First-principles data

When AlCeNi (P-62m) (compare: mixture) is calculated with PBE, the V_atom (PBE) is 18.63 Å³ per atom and the ΔE_f (PBE) is -0.564 eV per atom.
We ran r²SCAN+U with independent particles and HSE06's gap on Fe3Li5O8 (F222) (gap: HSE06, wavelength: 589, thickness: 500) and found that its polarization-dependent absorption edge shift is 0.14 eV, its optical absorption coefficient α at 589 nm is 3.03 per μm, its maximum theoretical power conversion efficiency (PCE) of a solar absorber layer 500 nm thick is 20.7 % and its high-frequency dielectric constant ε_∞ in the independent-particle approximation is 5.84.
When LiCuO2 (R-3m) is calculated with r2SCAN, the theoretical bandgap energy is 1.04 eV.
We ran r2SCAN on CaFeF5 (C2/c) and found that its density ρ is 3.14 g/cm^3, its energy above the lowest-energy combination of other phases is 19 meV atom⁻¹ and its cohesive energy (E_coh) is 4.89 eV per atom. When CaFeF5 (P21/c) is measured, the density is 3.22 g/cm³.
When CsTlLuF5 (P-1) is calculated with PBE, the total magnetic moment per atom is 0.00 μ_B/atom.
When Cu2SO4 (copper(I) sulfate) (Fddd) is calculated with PBE, the cell volume per atom is 14.5 Å³ per atom.
When BaHf2O6Sr (Imm2) is calculated with HSE06, the theoretical E_g (direct) is 5.54 eV.
We ran r2SCAN on D03 Co3Fe and found that its total magnetic moment per atom is 2.14 μ_B/atom.
When MgOsSiTi (F-43m) is calculated with PBE, the cell volume per atom is 14.5 Å³ per atom.
We ran PBEsol+DMFT at 600 K with no U on the anions, paramagnetic on ClCoI (I2_12_12_1) (double counting: following, kelvin: 600) and found that its charge gap of the paramagnetic DMFT solution is 3.2 eV, its largest screened local moment along one axis from paramagnetic DMFT is 2.8 μ_B and its maximum root-mean-square z component of the instantaneous local moment in DMFT is 2.87 μ_B.
When HfI5Na (Fddd) is calculated with r2SCAN, the density ρ is 4.65 g/cm^3, the energy above the lowest-energy combination of other phases is 10 meV atom⁻¹ and the cohesive energy (E_coh) is 3.13 eV per atom.
We ran PBE on Br4In2Zn (P2_1) and found that its ΔE_f is -0.79 eV per atom.
When MnPt6Zn (Fm-3m) is calculated with r2SCAN, the density ρ is 18.03 g/cm^3, the cohesive energy (E_coh) is 5.28 eV per atom and the total DOS at the Fermi energy is 0.851 per eV per atom.
When F4NaTi (Pbcn) is calculated with r2SCAN, the ΔE_f is -3.47 eV per atom.
When Bi4CsSeV3 (P6/mmm) is calculated with r2SCAN, the cell volume per atom is 29.8 Å³ per atom.
We ran r²SCAN+rVV10 on K2Pd3Se4 (Fmmm) (treated as non-magnetic) and found that its cell volume per atom is 25.0 Å³ per atom.